First-principles data

| Compound | Symmetry | Case | Theory | Remark | Surface energy γ [J/m2] |
|---|---|---|---|---|---|
| In₂STe₂ (100) surface | Imm2 | film thickness 8.7 Å | HSE12 | doubtful: it includes the strain energy of another functional's geometry | 0.29 |